(110) CsCl-type YIn surface | RPBE | adsorption energy of N by RPBE: -1.21 eV
(100) Sc$_3$SbTe$_3$ surface (I4$_1$32) | RPBE | adsorption energy of N by RPBE: -0.10 eV
(001) Y$_3$Ga$_9$Al$_2$ surface (Immm) | RPBE | adsorption energy of N by RPBE: -0.14 eV
Mn11Ge8 (Pnma), (100) surface | RPBE | adsorption energy of N by RPBE: -0.72 eV
(100) Nb$_4$CoSi surface (P4/mcc), slab: large | RPBE | adsorption energy of N by RPBE: -2.65 eV
(110) ZrTiN$_2$ surface (P4/mmm) | RPBE | adsorption energy of N by RPBE: 0.88 eV
(010) Ca$_4$Ge$_2$O surface (P2$_1$/m) | RPBE | adsorption energy of N by RPBE: -0.18 eV
(101) LuCoSn surface (Pnma) | RPBE | adsorption energy of N by RPBE: -0.79 eV